We ran r2SCAN+rVV10 on the (1 1 0) Ag3Hg2In3Te8 surface [P-4] (AgHg2InTe4-terminated, with Ag2In2Te4 beneath, from the bulk band edges) and found that its ionization potential is 5.17 eV.